DFT results

[DFT-PBEsol] Cd2HgZn3S6 (P3m1), As substituting for S (next to 1 Hg and 3 Zn), 1 in 18: ΔE_sub = 2.06 eV
[DFT (r2SCAN)] Cd7ZnSeTe7 (R3m, No. 160), neutral Te vacancy (VTe) (site 6 of 7), 48-atom cell, from the pure elements: ΔE_f = 2.78 eV
[r2SCAN+rVV10] BaV3O8 (P21/m, No. 11), Mn-on-vanadium substitution (Mn_V) (site 1 of 3), 1 in 12 (remark: doubtful): theoretical widest band gap in the vicinity of the Fermi level = 0.697 eV
[DFT (r2SCAN)] Ni3In (Pm-3m), Sn substituting for Ni, 1 in 24: density of states N(E) averaged over approximately E_F ± 0.4 eV = 0.801 states/eV per atom, spin polarization near E_F = -31.40 %, largest atomic spin magnetic moment = 0.435 Bohr magnetons
[PBEsol+DMFT] Rh4Co (R-3m, No. 166): largest persistent d-electron local moment in the paramagnet = 1.033 Bohr magnetons, instantaneous d-shell moment (maximum over sites) = 1.766 Bohr magnetons, quasiparticle mass enhancement factor m*/m_b = 1.730
[GW (G0W0 from r2SCAN)] Rh2O3(II)-type Ga2O3(100) slab, 7.4 Å film: theoretical smallest direct gap = 5.150 eV [expt.: bulk Ga2O3 (β, monoclinic, C2/m): smallest direct gap 4.76 eV]
[N12] In2AlBSb4 (P1, No. 1), neutral In-on-Al antisite defect (InAl), 32-atom cell: density of states N(E) averaged over approximately E_F ± 0.4 eV = 0.099 states/eV per atom
[BEEF-vdW] Zr2SbP(11-20) slab (P63/mmc, No. 194), 7.6 Å film (remark: doubtful: it includes the strain energy of another functional's geometry): specific surface energy = 1.55 J m-2
[DFT (LDA)] Y2CdSe4 (I41/amd, No. 141), P-on-Se substitution (PSe), 1 in 16 (remark: doubtful: it includes the strain energy of another functional's geometry): ΔE_sub = 2.45 eV
[hybrid DFT (HSE06)] vacancy-ordered double perovskite Cs2ZrCl6(110) slab, 14.6 Å film: average nearest-neighbor distance = 2.729 angstrom, z_max − z_min of the slab's atomic positions = 14.65 angstrom, shortest interatomic distance d_min = 2.432 angstrom
[DFT-PBEsol] MoRhPt (I4mm, No. 107): density of states N(E) averaged over approximately E_F ± 0.2 eV = 0.778 states/eV per atom, Fermi-surface average of v_F = 4.996 10⁵ m/s, Hill-averaged shear modulus G_H = 140.4 GPa, aggregate Young's modulus Y (VRH) = 361.8 GPa, elastic constant C11 = 519.7 GPa, elastic constant C12 = 115.6 GPa
[r2SCAN+D3(BJ)] SnPt3SSe7 (P3m1, No. 156), neutral Pt vacancy (VPt) (site 1 of 3), 36-atom cell: density of states N(E) averaged over approximately E_F ± 0.4 eV = 0.185 states/eV per atom
[N12] Sn4PtS10 (C2/m, No. 12), 2D form, 1 layer: electron affinity χ = 4.71 eV
[N12] BSF (P21/m, No. 11), Se-on-S substitution (SeS), 1 in 16 (remark: doubtful: it includes the strain energy of another functional's geometry): ΔE_sub = 0.52 eV
[DFT (r2SCAN)] NiC4N6 (P42/mnm, No. 136), B-on-C substitution (BC), 1 in 16: a = 6.647 angstrom, length of lattice vector c = 7.307 angstrom, average distance from the dopant site to its 2 nearest neighbors = 1.328 angstrom, atomic volume change ΔΩ/Ω_0 = -0.026 %
[PET-MAD-S 1.6 (machine-learned potential)] Cd2Pb4Sn6Te10SeS (P1, No. 1): polycrystalline transverse sound velocity = 1.443 km s⁻¹, θ_D from elastic constants = 150.2 K
[r2SCAN+rVV10] Hf5S7Se3, 2D form: ionization potential = 6.32 eV
[r2SCAN+D3(BJ)] Cu8P (I4/mmm, No. 139): cell volume per atom = 11.3 A^3/atom
[PET-OMat-S (machine-learned potential)] CoRuNiGa3 (I4/mmm, No. 139): Hill-averaged shear modulus G_H = 66.30 GPa, aggregate Young's modulus Y (VRH) = 176.2 GPa, highest zone-center phonon frequency of the computed cell = 254.7 1/cm, mixing energy relative to Co2NiGa3 and Ru2NiGa3 in the P4/mmm structure = -0.751 meV per atom, Poisson's ratio (Hill) = 0.329, speed of sound (longitudinal, polycrystalline) = 5.299 km s⁻¹
[BLYP] In6AlGaAs2Sb6 (Cm, No. 8) (remark: doubtful: it includes the strain energy of another functional's geometry): E_form = -0.19 eV atom⁻¹
[OFR2] Ni2Si3 (P63/mmc, No. 194): density of states N(E) averaged over approximately E_F ± 0.4 eV = 0.277 states/eV per atom
[DFT (r2SCAN)] CaCu2Si (R-3m, No. 166): cell volume per atom = 17.9 A^3/atom
[hybrid DFT (HSE06)] TaNb2WC4(11-20) slab (R3m, No. 160), 7.8 Å film: density of states N(E) averaged over approximately E_F ± 0.2 eV = 0.282 states/eV per atom
[MACE-MPA-0 (machine-learned potential)] Ti2Sn (I4/mmm), neutral Ti-on-Sn antisite, 27-atom cell, Sn-rich: ΔE_f = 1.33 eV
[MACE-MPA-0+D3(BJ) (machine-learned potential)] YInSe3 (R3m, No. 160), S-on-Se substitution (SSe) (next to 1 In), 1 in 21: ΔE_sub = -0.48 eV
[rev-vdW-DF2] HfZrTi2Se8 (C2/m, No. 12) (remark: doubtful: it includes the strain energy of another functional's geometry): E_form = -1.26 eV atom⁻¹
[DFT-PBEsol] TaFeGe (P-62m), (10-10) surface, 21.4 Å film: WF = 4.26 eV
[OFR2] Co2Al5 (P63/mmc), Sn substituting for Al (next to 10 Al and 3 Co), 1 in 20: density of states N(E) averaged over approximately E_F ± 0.4 eV = 0.286 states/eV per atom
[MACE-MPA-0 (machine-learned potential)] MgHf3Pd4 (P4/mmm), neutral Hf vacancy (site 1 of 3), 32-atom cell, from the pure elements: ΔE_f = 1.78 eV
[TPSS] CdIn2SnO6 (R3), neutral Cd-on-In antisite (site 2 of 2), 30-atom cell: net μ_spin per cell = 1 Bohr magnetons, largest atomic spin magnetic moment = 0.124 Bohr magnetons
[DFT (r2SCAN)] CaY3 (P63/mmc), (10-10) surface, 12.6 Å film: specific surface energy = 0.76 J m-2
[r2SCAN+D4] InGa4AsSb4 (Cm, No. 8): theoretical energy of the lowest unoccupied state relative to the highest occupied state = 0.124 eV